## rhombohedral ordered MnGeS₀.₅Te₁.₅ (R3m)
N12 results
remark: not the ground state
total magnetic moment per atom: 1.04 Bohr magnetons per atom